| crystal | space group | case | method | result | measured |
|---|---|---|---|---|---|
| Sr<sub>3</sub>Ta<sub>2</sub>SnO<sub>9</sub> | P4/mmm | - | GGA-PBE | density ρ 7.134 g/cm3; ⟨d<sub>NN</sub>⟩ 2.204 Å; lattice parameter a 4.082 Å; unit cell dimension c 12.40 Å; avg. NN distance at the Ta site (6 neighbors) 2.037 Å | - |
| CdBr2 | P-3m1 | - | PBE+D3(BJ) | density ρ 5.168 g/cm3; ⟨d<sub>NN</sub>⟩ 2.800 Å; lattice parameter a 4.005 Å; unit cell dimension c 18.89 Å; avg. NN distance at the Br site (3 neighbors) 2.800 Å | CdBr2 (R-3m): density 5.19 g/cm³ (298 K) |
| body-centered tetragonal indium metal | - | -1.5% (001) biaxial strain | GGA-PBE | density ρ 6.914 g/cm3; ⟨d<sub>NN</sub>⟩ 3.390 Å | unstrained In (A6, I4/mmm): density 7.31 g/cm³ (298 K) |
| CuIn | Pm-3m | - | GGA-PBEsol | density ρ 8.812 g/cm3; ⟨d<sub>NN</sub>⟩ 2.795 Å; lattice parameter a 3.227 Å; shortest interatomic distance involving Cu 2.795 Å | - |
| Re4S3Se2Te3 | P3m1 | - | PBE+D3(BJ) | density ρ 9.640 g/cm3; ⟨d<sub>NN</sub>⟩ 2.532 Å; lattice parameter a 3.284 Å; unit cell dimension c 25.49 Å; avg. NN distance at the Re site (6 neighbors) 2.551 Å | - |
| PbZnSb4O12 | P-31m | - | GGA-PBEsol | density ρ 6.733 g/cm3; ⟨d<sub>NN</sub>⟩ 2.036 Å; lattice parameter a 5.253 Å; unit cell dimension c 9.819 Å; avg. NN distance at the Zn site (6 neighbors) 2.161 Å | - |
| rock-salt LaP | Fm-3m | - | GGA-PBEsol | density ρ 5.270 g/cm3; ⟨d<sub>NN</sub>⟩ 2.991 Å; lattice parameter a 5.982 Å; avg. NN distance at the P site (6 neighbors) 2.991 Å | density 5.22 g/cm³, a = 6.01 Å (rock-salt) |
| tetragonal TaNi<sub>3</sub> | - | - | GGA-PBEsol | density ρ 12.46 g/cm3; ⟨d<sub>NN</sub>⟩ 2.537 Å; lattice parameter a 3.588 Å; unit cell dimension c 7.394 Å; avg. NN distance at the Ni site (12 neighbors) 2.563 Å | a = 3.627, c = 7.455 Å (D022) |